crystal & space group & system & theory & remark & result \\
\hline
amorphous In-Ga-Zn oxide (In:Ga:Zn = 2:3:1) & - & O atom (of a hydroxyl; neighbours Ga at 1.84 Å (which has 4 O), In at 2.13 Å (6 O); H at 1.029 Å; 1.03 Å from the defect) at interstitial H (charge -1; as a hydroxyl; nearest metals Ga at 2.1 Å, Ga at 2.3 Å, In at 2.4 Å, Zn at 2.7 Å and Zn at 3.2 Å) & LAK ΔSCF on r2SCAN geometries & a learned potential made the glass; the structure isn't a minimum in HSE06; metals trap two of the electrons, and in HSE06 such forms are almost never as stable as charge +1; without the cell's charged background, about 0.2 eV higher per unit of positive charge & ΔBE(O 1s) relative to the O mean in the defect-free film 0.98 eV \\
TiN(001)/a-SiO$_{2}$/TiN(001) stack with 1.7 extra O atoms per nm² & - & Ti atom (bonded to 5 N at 2.06 to 2.15 Å and 1 O at 2.12 Å; bonded to the added O; 2.2 Å into the electrode from the electrode's outer plane) at O on N's site (in the electrode's outer plane) in a stack & r2SCAN ΔSCF & atoms' shifts narrowly missed their lab check; one small model of the interface & ΔBE (Ti 2p, same atom, with defect minus without) 0.04 eV \\
cubic Sc2O3 & Ia-3 & interstitial H, charge -1, C3 symmetry, atom: the defect's H, with 4 Sc and 6 O as neighbours & DFT-r2SCAN & - & Einstein wavenumber ν̃_E in the stiffest direction with the remaining atoms held fixed 1234 cm-1; ν̃_E (intermediate-stiffness axis, all other atoms fixed) 1231 cm-1; single-atom vibrational frequency in the softest direction with all other atoms frozen 920 cm-1 \\
vanadium nitride VN & P-6m2, #187 & manganese diffusion via vacancies, substituting for V, as a complex with a vacant V site & PBEsol on r2SCAN geometries & not checked against measurements; activation energies built on it missed their lab check & migration energy in the (001) plane 2.41 eV; upper bound on the barrier to 3D long-range migration, E$_{m}$ 2.68 eV; peak energy of the highest impurity–vacancy exchange step, measured from the most strongly bound impurity–vacancy pair 2.26 eV \\
gaseous B(GeH3)Cl2 & - & name: dichloro(germyl)borane & binary-encounter-Bethe (BEB) theory on G0W0 levels//ωB97X-D3(BJ) & not checked against measurements & electron energy at the peak of the ionisation cross section 65 eV \\
single Zr adatom at a close-packed step of Ag(100) & - & - & transition-state theory on PBEsol with r2SCAN+rVV10's prefactor & the same calculation in r2SCAN+rVV10 missed its lab check on barriers; the adatom is metastable, as it's lower once it enters or rearranges the surface; functionals disagree on its spin; the prefactor is assumed, and may be tenfold off & push-out rate per path for descending the step at 25 °C 1.4e+09 s⁻¹; push-out rate per path for descending the step at 100 °C 6.4e+09 s⁻¹; push-out rate per path for descending the step at 250 °C 3.7e+10 s⁻¹; push-out rate per path for descending the step at 400 °C 9.7e+10 s⁻¹ \\
reaction SiH3Cl* → SiH3* + Cl* on Si-terminated IrSi(011) (axes b < a < c) precovered with 8.9 Cl per nm² & - & A = 1.57 nm² & RPBE//rev-vdW-DF2 & the layer rearranges into a higher form than its reference, and a lower one may exist; the reactant is unbound in this method, so this means little & energy barrier for the surface reaction from the adsorbed initial state 2.74 eV \\
Ruddlesden-Popper Ca4Ti3O10 & - & (001) film at 0% biaxial strain, space group P21/c, the ideal Ruddlesden-Popper cell's axes a ≤ b & r2SCAN+rVV10 & this method missed its lab check; the Ruddlesden-Popper cell can't hold tilts that may lower it; r2SCAN+rVV10 missed a lab check of how strain shifts anatase's soft mode & soft-mode frequency (E ∥ a) 78 cm-1; wavenumber of the soft transverse optical phonon polarised along b 78 cm-1; c-axis soft-mode frequency 228 cm-1; soft-mode fraction of the ionic dielectric constant along a 0.31; soft-mode fraction of the ionic dielectric constant along b 0.31; c-axis soft-mode contribution normalized to the c-axis ionic dielectric constant 0.26 \\
clean (100) surface of MgO & - & Cl atom (in Cl3Si; bonded to Si, and to Mg of the surface; Cl-Si 2.19 Å, Cl-surface Mg 2.67 Å; one of 2 alike) of the adsorbed product of the step Si2Cl6 → SiCl3* + SiCl3* (SiCl3 = trichlorosilyl), adsorbed at an areal density of 0.71/nm² & r2SCAN ΔSCF on r2SCAN+rVV10 geometries & not checked against measurements; the product may have lower forms & Cl 2p3/2 binding energy shift relative to Cl bonded to Si in gas-phase Si$_{2}$Cl$_{6}$ -3.20 eV; Cl 2p3/2 CLS in the initial-state approximation, relative to Cl bonded to Si in isolated Si$_{2}$Cl$_{6}$ molecules -2.04 eV; final-state component ΔE$_{final}$ of the Cl 2p3/2 shift from Cl bonded to Si in Si$_{2}$Cl$_{6}$ gas -1.16 eV \\
alpha-BeO & - & fluorine substitutional on oxygen, M$_{tot}$ = 0 μ_B at q = +1, M$_{tot}$ = 1 μ_B at q = 0 & HISS & one charge is never the lowest (negative U); such values missed their lab check & vertical absorption energy for exciting an electron from the defect at charge 0 to the conduction band 4.68 eV; vertical luminescence energy for valence-band hole capture, initial defect charge 0 6.16 eV \\
intermetallic Al$_{6}$Re & Cmcm, #63 & Re excess of 0.2 at.% & RPBE + transition-state theory with r2SCAN vibrations & the same calculation in r2SCAN missed its lab check on diffusion in compounds; a lower path may exist & E$_{a}$ of the net-transport (non-tracer) diffusivity of Al along b at 300 °C 1.36 eV; base-10 logarithm of the net-transport diffusion coefficient of aluminum along [010], as distinct from its tracer value, in cm²/s at 100 °C -20.9; base-10 logarithm of the net-transport diffusion coefficient of aluminum along [010], as distinct from its tracer value, in cm²/s at 300 °C -14.5; base-10 logarithm of the net-transport diffusion coefficient of aluminum along [010], as distinct from its tracer value, in cm²/s at 400 °C -12.8 \\
titanium nitride TiN & Fm-3m, #225 & ordered alloy with phosphorus at a site fraction x = 1/8 on the nitrogen sublattice, neutral Ti8N7P cell of symmetry Fm-3m, in tension along [100], other stresses relaxed & DFT-r2SCAN & - & elastic strain energy per atom under a tensile strain of 15% 201.5 meV per atom; elastic strain energy per atom under a tensile strain of 17.5% 247.5 meV per atom; elastic strain energy per atom under a tensile strain of 20% 292.7 meV per atom \\
reaction Ni(CH2CHCH2)Cp(g) + 5/2 SiH2Cl2(g) → NiSi2(s) + CpH(g) + 1/2 SiCl2(g) + 3/2 C2H2(g) + H2(g) + 4 HCl(g) & - & - & ωB97M-V with measured sublimation enthalpies and rev-vdW-DF2's formation energy of the solid & this method missed its lab check & ΔH(298 K) of reaction 4.54 eV \\
GaP (F-43m) with S replacing 1.56% of the P atoms (3.9×10²⁰ cm⁻³) & - & without spin-orbit coupling, periodic arrangement of neutral dopant atoms, undoped bulk r2SCAN cell dimensions & DFT-r2SCAN & the same calculation in HSE06 missed its lab check; the sampled k-points may miss some valleys & Fermi energy measured from the top of the valence band 1.976 eV; conduction-electron optical mass m$_{opt}$ 0.396 m0; bare free-carrier plasmon energy 1.16 eV \\
Sn-doped GaSb (F-43m, 6.25% of Ga sites substituted, 1.1×10²¹ cm⁻³) & - & regular array of uncharged dopant atoms, r2SCAN+rVV10-optimized cell of the undoped host, spin-orbit effects omitted & DFT-r2SCAN & not checked against measurements & free-electron count per dopant 1 \\
bare Al(111) substrate & - & ordered monolayer of the amine C4H11N (R-NH2 → RNH2*, R = butyl) & BEEF-vdW on rev-vdW-DF2 geometries & this kind of calculation missed its lab check & surface coverage that minimizes the energy per molecule (out of 3.63, 4.15 and 4.84) 3.63 molecules/nm² \\